DFT results

- ZrTi3Te8 [R-3m], sheet, 2 layers: LDA (remark: doubtful) density of states within about 0.2 eV of the Fermi level 0.326 states/eV per atom
- trigonal Ti4CP2N [P-3m1], (11-20) slab, 6.3 Å thick film: r2SCAN density of states within about 0.2 eV of the Fermi level 0.487 states/eV per atom
- orthorhombic Au2SnBi [Pmmn]: WC density of states within about 0.2 eV of the Fermi level 0.407 states/eV per atom
- orthorhombic Ga5Ge [Cmmm]: HSE06 density of states within about 0.2 eV of the Fermi level 0.321 states/eV per atom
- NbIr, (101) film, about 9 Å thick: HSE06 density of states within about 0.2 eV of the Fermi level 0.648 states/eV per atom
- Co2PtNi3Al6, (100)-oriented slab, ~12 Å thick ({102} of the parent tetragonal lattice), outermost Co replaced by Ir: PBEsol density of states within about 0.2 eV of the Fermi level 0.442 states/eV per atom, spin polarisation near the Fermi level 5.57 %, largest spin moment on one atom 0.424 μB
- monoclinic Ir7Rh3 [C2/m], (010) slab, 7.6 Å thick film: OFR2 density of states within about 0.2 eV of the Fermi level 1.601 states/eV per atom
- Ti2NbRu6Al3 [P-3m1], (10-10) surface, 3.7 Å film: r2SCAN+SOC density of states within about 0.2 eV of the Fermi level 0.831 states/eV per atom